Compound; Space group; Case; Functional; Remark; Result
clean (100) face of germanium with p(2×2)-ordered buckled dimers; -; band of the umbrella of CH3 bonded to N (4 modes per cell) at the reacting site after the step Hf(NEtMe)4 → Hf(NEtMe)3* + NEtMe*, 1.3 nm² cell; DFT (PBEsol); "not checked against measurements; another conformer than in r2SCAN+rVV10; the product may have lower forms"; IR band intensity per simulation cell (electric field along the surface normal) 6.2 km/mol
wurtzite GaN; P63mc; P on N's site next to interstitial F, charge -1, Cs symmetry; PBEsol at r²SCAN's lattice; the structure may be metastable in r2SCAN; average distance between the defect F atom and 2 neighboring Ga atoms 1.962 Å
amorphous indium gallium zinc oxide with an atomic ratio of In:Ga:Zn = 1:4:1; -; O atom (neighbours Ga at 1.97 Å (which has 5 O), Ga at 1.99 Å (6 O), In at 2.16 Å (6 O), In at 2.17 Å (6 O)), defect-free, quenched sample 4, 1 eV broadening, energy scale calibrated to ZnO's measured peak; r²SCAN with a full core hole; "such values missed their lab check; a learned potential made the glass"; "E_onset (O K-edge, σ = 0.25 Mb) 532.19 eV; normalized first moment of the O K-edge XAS spectrum over 528–548 eV 539.11 eV; O K-edge XAS peak position (1st of 3 peaks) 533.4 eV; O K-edge XAS peak position (peak 2 of 3) 541.6 eV; O K-edge absorption peak energy (3rd of 3 peaks) 545.8 eV"
cubic RuTi; Pm-3m; vacancy-assisted Be migration, on Ru's site, paired with a vacancy of Ru; PBEsol on r²SCAN geometries; "not checked against measurements; a structure wasn't relaxed in its final electronic state"; solute–vacancy binding energy (positive = attractive) 0.01 eV